Simulation summary

Q: What does r²SCAN give for YRu2RhB2 (Cmmm)?
A: The density is 8.81 g/cm3, the energy relative to competing phases is 4 meV/atom, the energy of cohesion is 6.37 eV per atom and the density of states at the Fermi energy is 0.52 per eV per atom.

Q: What does r²SCAN give for Zr5Pb3Se (P6_3/mcm)?
A: The density is 9.55 g/cm3, the energy relative to competing phases is -37 meV/atom, the energy of cohesion is 5.06 eV per atom and the density of states at the Fermi energy is 0.35 per eV per atom.

Task: estimate the r²SCAN result for Ni3O4 (Cmmm).
Answer: density 5.84 g/cm3 and energy of cohesion 4.73 eV per atom

Q: What does r²SCAN give for chalcopyrite ZnSiAs2?
A: The density is 4.71 g/cm3.
As measured, ZnSiAs2 (I-42d) has a density of 4.7 g/cm³ (chalcopyrite).

Q: What does r²SCAN give for Sc3CuC4 (Immm)?
A: The density is 4.46 g/cm3, the energy relative to competing phases is 49 meV/atom, the energy of cohesion is 6.24 eV per atom and the density of states at the Fermi energy is 0.32 per eV per atom.

Q: What does r²SCAN give for Li3O(NO2) (Amm2)?
A: The density is 2.14 g/cm3, the energy relative to competing phases is 192 meV/atom and the energy of cohesion is 3.85 eV per atom.

Task: estimate the r²SCAN result for Yb2PbH2 (I4/mmm).
Answer: density 10.16 g/cm3, energy relative to competing phases -79 meV/atom, energy of cohesion 3.07 eV per atom and density of states at the Fermi energy 1.48 per eV per atom

Task: estimate the r²SCAN result for CsRbO2 (C2/c).
Answer: density 4.25 g/cm3 and energy relative to competing phases 14 meV/atom

Task: estimate the r²SCAN result for Ba2Cd3Sb4 (C222).
Answer: density 6.24 g/cm3, energy relative to competing phases 115 meV/atom, energy of cohesion 2.56 eV per atom and density of states at the Fermi energy 0.49 per eV per atom

Q: What does r²SCAN give for BaF2 (P-62m)?
A: The density is 5.47 g/cm3, the energy relative to competing phases is 24 meV/atom and the energy of cohesion is 5.42 eV per atom.
As measured, BaF2 (Fm-3m) has a cohesive energy of 366.7 kcal/mol. As measured, BaF2 (fluorite, Fm-3m) has a density of 4.83 g/cm³.

Q: What does r2SCAN+rVV10 give for Tl2InI3 (Cmmm)?
A: The density is 6.35 g/cm3, the energy relative to competing phases is 35 meV/atom and the energy of cohesion is 2.57 eV per atom.

Task: estimate the r²SCAN result for SrPb(CN2)2 (R-3m).
Answer: density 4.50 g/cm3 and energy of cohesion 5.32 eV per atom